{"compound": "ordered MoS1.5Se0.5", "system": "two-dimensional structure, uniaxial strain εxx = -1.5%, x ∥ shortest lattice vector", "method": "SCAN", "remark": "doubtful", "harmonic average of the effective mass of holes over crystal directions [m_e]": 0.567}
{"compound": "BiSbSe2Te", "space_group": "R3m", "method": "PET-OMAD-S+D3(BJ) (machine-learned potential)", "average volume per atom [Å³ per atom]": 27.2}
{"compound": "PdTe2", "space_group": "P-3m1, #164", "system": "+3.6% (0001) biaxial strain, out-of-plane dimension fixed", "method": "CHGNet 0.3.0 (machine-learned potential)", "frequency of the lowest Γ-point optical mode (negative values denote imaginary frequencies) [cm⁻¹]": 63.27}
{"compound": "Zr2MgO5", "space_group": "Cmcm, #63", "system": "+1.5% (001) biaxial strain, out-of-plane dimension fixed", "method": "rigid-ion Morse (force field)", "strain energy [meV per atom]": 8.144, "avg. in-plane stress (+ = tension) [GPa]": 6.026}